Compound	Symmetry	Functional	Remark	Formation energy referenced to the I4mm phases of Ti2CuAl2 and Ti2CuPt2 [meV per atom]
Ti2CuAlPt	Amm2, #38	PET-OMat-S (machine-learned potential)	doubtful: the cell and its end members may not have kept one structure	-48.04